TlLi₂IO₆ [R3] | r2SCAN + spin-orbit coupling | SOC-induced valence-band spin splitting 9 meV | α (VB spin splitting) 0.05 eV Å | conduction band spin-splitting energy 0.00 meV
ordered AgInSe₀.₅S₁.₅ [C2] | r2SCAN + spin-orbit coupling | SOC-induced valence-band spin splitting 1 meV | α (VB spin splitting) 0.14 eV Å | conduction band spin-splitting energy 1 meV | linear spin-splitting coefficient of the conduction band 0.18 eV Å
YSr₂TlCl₈ [P2/m] | r2SCAN + spin-orbit coupling | SOC-induced valence-band spin splitting 0.00 meV | α (VB spin splitting) 0.00 eV Å | conduction band spin-splitting energy 0.00 meV | linear spin-splitting coefficient of the conduction band 0.00 eV Å
ZnSr₂Ge₂O₇ [P-42₁m] | r2SCAN + spin-orbit coupling | SOC-induced valence-band spin splitting 1 meV | conduction band spin-splitting energy 0.00 meV
K₃AsO₃Se [P2₁/m] | r2SCAN + spin-orbit coupling | SOC-induced valence-band spin splitting 0.00 meV | α (VB spin splitting) 0.00 eV Å | conduction band spin-splitting energy 0.00 meV | linear spin-splitting coefficient of the conduction band 0.00 eV Å
PaGa₂TlCl₈ [P2/m] | r2SCAN + spin-orbit coupling | SOC-induced valence-band spin splitting 0.00 meV | α (VB spin splitting) 0.00 eV Å | conduction band spin-splitting energy 0.00 meV | linear spin-splitting coefficient of the conduction band 0.00 eV Å
Cd₃CaO₄ [Pm-3m] | r2SCAN + spin-orbit coupling | SOC-induced valence-band spin splitting 0.00 meV | α (VB spin splitting) 0.00 eV Å | conduction band spin-splitting energy 0.00 meV | linear spin-splitting coefficient of the conduction band 0.00 eV Å
C₁₈H₂₀N₄O₈ [P-1] | r2SCAN + spin-orbit coupling | SOC-induced valence-band spin splitting 0.00 meV | α (VB spin splitting) 0.00 eV Å | conduction band spin-splitting energy 0.00 meV | linear spin-splitting coefficient of the conduction band 0.00 eV Å